First-principles data

a mean-field microkinetic model on r2SCAN+rVV10//rev-vdW-DF2 (worse than guessing on published processes) run on thermal ALD of TiSi2 on silicon-terminated TiSi2(111) (C54 structure) with TiI4 as the precursor followed by Si2H6 as the co-reactant, doses: 10 Pa for 2 s then 100 Pa for 10 s, with 5 s purges (remark: this model missed its lab check; some by-products' volatility is assumed; saturation is unsure, as dense layers rebuild the surface; no growth of TiSi2; that may be false, as this functional puts deposition too far uphill) finished: net Si atom uptake per ALD cycle at 100 °C = 0.00 atoms/nm², net Ti atom uptake per ALD cycle at 100 °C = 0.00 atoms/nm², net Si atom uptake per ALD cycle at 200 °C = 0.032 atoms/nm², net Ti atom uptake per ALD cycle at 200 °C = 0.016 atoms/nm², net Si atom uptake per ALD cycle at 300 °C = 0.16 atoms/nm², net Ti atom uptake per ALD cycle at 300 °C = 0.079 atoms/nm²
a mean-field microkinetic model on rev-vdW-DF2 (worse than guessing on published processes) run on WSi2 film grown by thermal ALD from sequential WOF4 and Si2H6 exposures, in that order, on Si-terminated tetragonal-phase WSi2(112), doses: 10 Pa for 2 s then 100 Pa for 10 s, with 5 s purges (remark: this model missed its lab check; some by-products' volatility is assumed; saturation is unsure, as dense layers rebuild the surface; no growth of WSi2, with solid SiO2 favoured; that may be false, as this functional puts deposition too far uphill; not yet steady) finished: net Si atom uptake per ALD cycle at 200 °C = 0.00 atoms/nm², net W atom uptake per ALD cycle at 200 °C = 0.00 atoms/nm²